Simulation summary

* bare α-Al2O3(0001), C atom (in C8H24N4Ta; bonded to 3 H and N; one of 8 alike) of reacted Ta(NMe2)5 (split into C8H24N4Ta (on Al and O) and C2H6N (on Al)), coverage 0.73 per nm²: HSE06 ΔSCF on r²SCAN+rVV10 geometries (remark: not checked against measurements; other products may be lower) core-level C 1s binding-energy shift (relative to C bonded to 3 H and N in gaseous Ta(NMe2)5) 0.28 eV
* gas-phase abstraction Ti(CH3)2Cp2 + Cl → Ti(CH2)(CH3)Cp2 + HCl: PW6B95-D3(BJ)//ωB97X-D3(BJ) (remark: the same calculation in ωB97M-V missed its lab check on activation energies; the saddle lies below the separated products) activation enthalpy at 298 K (from separated reactants, doublet path) -64.8 kJ/mol
* Ni_Ti defect at a depth of 4.5 Å in Si-terminated C49-TiSi2(021), a < c < b, Ni relaxes to an off-lattice position: BEEF-vdW on rescaled rev-vdW-DF2 geometries (remark: the same calculation in rev-vdW-DF2 missed its lab check on pure metals; the real surface would probably be partly covered by its own adatoms) substitution energy (Ni taken from ferromagnetic solid Ni, Ti returned to solid Ti) 2.50 eV
* saddle point for the gas-phase B(CH3)3 + GeH4 → BH(CH3)2 + GeH3CH3 ligand-exchange reaction, S = 0 pathway: ωB97X-D3(BJ) magnitude of the imaginary frequency 302 cm-1, B-Ge distance (additional bond between the two reactants) 2.34 Å, B-Ge Mayer bond order (additional bond between the two reactants) 0.34, total Hirshfeld charge on the first reactant's atoms -0.14 e